formula, symmetry, theory, calculated energy band gap [eV]
NaLi2TaSi4O12, "C2, no. 5", HSE06, 6.2